B2 PdMn [Pm-3m, No. 221], Na-for-Pd substitution, 1 in every 16 substituted
functional: r2SCAN
remark: doubtful: the result may have an error that comes from the set-up or the analysis
largest local spin magnetic moment μ_spin: 4.291 μ_B

Ni8N [Fm-3m], (111) surface, 8.2 Å film
functional: PBEsol+DMFT
largest long-lived d-shell local moment in the paramagnetic state: 0.751 μ_B
max. d-shell μ_inst: 1.068 μ_B
quasiparticle mass renormalization: 2.720

Zn6S4SeTe [Cm], neutral Zn vacancy (site 2 of 6), 36-atom cell, from the pure elements
functional: HSE06
ΔE_f: 2.62 eV

TiP2O6F2 [P-3, No. 147]
functional: r2SCAN
remark: doubtful: it includes the strain energy of another functional's geometry
heat of formation: -2.80 eV/atom

Zn2Au4YMg(11-20) surface [R-3m, No. 166], 9.0 Å thick layer
functional: HSE06
remark: doubtful: it includes the strain energy of another functional's geometry
surface formation energy: 1.01 J m⁻²

Ag4Zr [Immm, No. 71]
functional: r2SCAN
cell parameter a: 2.947 angstrom
b: 4.174 angstrom
cell length c: 14.76 angstrom
mass density: 9.562 g/cc
average nearest-neighbor distance: 2.895 angstrom
shortest interatomic distance d_min: 2.881 angstrom

ordered SnSe1.5Te0.5 [Pm, No. 6], 2D form, 1-layer
functional: r2SCAN+D3(BJ)-ATM+SOC
remark: doubtful
ionization energy: 5.69 eV

LiPF6(110) surface [Fm-3m, No. 225], 12.9 Å thick layer
functional: EV93
EA: 2.06 eV

Ta4SrO11 [P6_322, No. 182], P-for-O substitution (site 2 of 3), 1 in every 22 substituted
functional: PBEsol
net spin magnetic moment per cell: 1 μ_B
largest local spin magnetic moment μ_spin: 0.459 μ_B

Ti2LaKO6 [P4/mmm, No. 123], N-for-O substitution (site 2 of 3), x_N = 4.17%
functional: r2SCAN
cell parameter a: 3.910 angstrom
cell length c: 7.864 angstrom
average bond length at the dopant site (2 nearest neighbors): 2.000 angstrom
relative change in mean atomic volume: 0.529 %

tetragonal WO3 [P4/ncc, No. 130]
functional: PBEsol
average nearest-neighbor distance: 1.837 angstrom
shortest interatomic distance d_min: 1.772 angstrom

Sr2AlBiO6 [P21/c], Sn substituting for Al, 1 in 4
functional: HSE06
substitutional energy: 3.85 eV

Zr5P2Se4 [C2/m, No. 12], neutral vacancy on the Se sublattice (3-fold site), supercell of 33 atoms
functional: rVV10
density of states within about 0.4 eV of the Fermi energy: 0.426 states/eV per atom

Mg2Cd2Se3Te [Cm], neutral Cd interstitial, 32-atom cell, from the pure elements
functional: r2SCAN+D3(BJ)
remark: doubtful: it includes the strain energy of another functional's geometry
ΔE_f: 2.32 eV

PbN3Br [Pnma, No. 62]
functional: PBEsol
remark: without LO-TO splitting
highest-frequency Γ mode without LO–TO splitting: 2170 cm^-1

Ga2In3As4Sb [Cm, No. 8]
functional: r2SCAN
cell parameter a: 14.09 angstrom
b: 4.262 angstrom
cell length c: 10.41 angstrom

Sn4PtIr(101) surface [P4/mmm, No. 123], 14.8 Å thick layer
functional: r2SCAN
density of states within about 0.2 eV of the Fermi energy: 0.272 states/eV per atom

Ru3W [I4/mmm, No. 139]
functional: MACE-MPA-0 (machine-learned potential)
remark: without LO-TO splitting
highest-frequency Γ mode without LO–TO splitting: 152 cm^-1

CrV2S6 [C2/m, No. 12], 2D form, N = 2 layers
functional: r2SCAN
remark: doubtful: the cells may differ in a second way, such as a distortion that only some of them made, so their differences needn't come from the stated change
WF: 5.99 eV

NiTa2Ge(010) surface [P2_1/m, No. 11], 3.6 Å thick layer
functional: r2SCAN
WF: 4.17 eV

Hf3Co2Ge4(010) surface [C2/m, No. 12], 7.9 Å thick layer
functional: LDA
remark: doubtful: it includes the strain energy of another functional's geometry
surface formation energy: 2.04 J m⁻²

Ni2PTe2 [P63/mmc], sheet, 2 layers
functional: rVV10
energy of cleavage: 0.50 J m⁻²

PdTi, (100) slab, about 11 Å thick, with gold in place of the outermost palladium
functional: HSE06
WF: 4.69 eV

V3Ti5O16 [P1, No. 1]
functional: HSE06
largest local spin magnetic moment μ_spin: 0.827 μ_B

NiAgCu2 [P4/mmm], Al substituting for Ni, 1 in 8
functional: PBEsol
density of states within about 0.4 eV of the Fermi energy: 0.548 states/eV per atom

Sc2Te [P4/nmm]
functional: v2-sregTM
density of states within about 0.4 eV of the Fermi energy: 0.884 states/eV per atom

ZrRuRhGa [F-43m], (110) surface, 6.6 Å film
functional: r2SCAN+SOC
density of states within about 0.2 eV of the Fermi energy: 0.612 states/eV per atom

W2Ru3Ir3 [Pm], Pd substituting for Ir (site 3 of 3), 1 in 12
functional: r2SCAN
density of states within about 0.4 eV of the Fermi energy: 0.493 states/eV per atom

1T-SiTe2 [P-3m1, No. 164]
functional: OFR2
density of states within about 0.4 eV of the Fermi energy: 0.442 states/eV per atom

ilmenite-type ZnSiO3, Ir-for-Si substitution, 1 in every 8 substituted
functional: LDA
net spin magnetic moment per cell: 1 μ_B
largest local spin magnetic moment μ_spin: 0.561 μ_B

stannite-type SnCdCu2S4, Mn-for-Cu substitution, 1 in every 8 substituted
functional: HSE06
remark: doubtful: it includes the strain energy of another functional's geometry
substitutional energy: -0.06 eV

Al2MnCr(110) surface [P4mm, No. 99], 6.1 Å thick layer
functional: PBEsol
density of states within about 0.2 eV of the Fermi energy: 0.367 states/eV per atom